Compound & Space group & Case & Theory & Remark & Result \\
\hline
Bi1 S1 Sc1 Se1 Te1 & - & sheet & DFT (PBE) & doubtful & IP 5.47 eV \\
M'-yttrium orthotantalate(010) & P2/c & thickness t = 16.3 Å & SevenNet-0 (machine-learned potential) & - & surface energy γ 0.63 J m⁻² \\
ordered Ta$_{0.5}$Nb$_{0.5}$C & P4/mmm & - & DFT-LDA & - & atomic volume 10.7 Å^3/atom \\
β-manganese monoboride(001) & - & thickness t = 8.1 Å & DFT-LDA & - & workfunction 5.11 eV \\
V2NbTe6 & C2/m & - & r2SCAN+rVV10 & - & average DOS within approximately ±0.4 eV of the Fermi level 0.468 states/eV per atom \\
Mo1 Re1 S6 W1 & - & sheet & PET-OMat-S (machine-learned potential) & doubtful: the cell and its end members may not have kept one structure & mixing energy relative to isostructural WMo$_{2}$S$_{6}$ and WRe$_{2}$S$_{6}$ sheets -32.12 meV per atom \\
ordered In$_{1.5}$Al$_{0.5}$O$_{3}$ & R3 & Mo substituting for In (site 2 of 3), sublattice concentration 1/12 & DFT (PBE) & - & cell parameter a 5.384 angstrom; unit-cell parameter c 14.28 angstrom; mean distance between the dopant and its 6 nearest neighbours 2.122 angstrom; change in average atomic volume -0.195 % \\
ordered Ga$_{0.5}$Al$_{0.5}$P(11-20) & P3m1 & thickness t = 7.7 Å & DFT (PBE) & - & IP 5.73 eV \\
ordered SnS$_{1.5}$Se$_{0.5}$ & P2/m & Cl substituting for Se, sublattice concentration 1/4 & DFT (r2SCAN) & - & calculated widest gap in the density of states around E$_{F}$ 1.261 eV; calculated energy gap between occupied and unoccupied states 0.000 eV \\
ordered Hf$_{0.5}$Zr$_{0.5}$C & R-3m & F substituting for C, sublattice concentration 1/14 & SevenNet-0 (machine-learned potential) & - & ΔE$_{sub}$ -3.32 eV \\
Cu1 Ir1 Ni2(110) & Pmmm & thickness t = 4.2 Å & DFT (PBEsol) & - & average nearest-neighbor distance ⟨d$_{NN}$⟩ 2.490 angstrom; film thickness (nucleus to nucleus) 2.170 angstrom; smallest interatomic separation 2.470 angstrom \\
Cl2 Nb1 S2 & C2/m & sheet, 1 monolayer & HSE06@PBE & - & IP 5.97 eV \\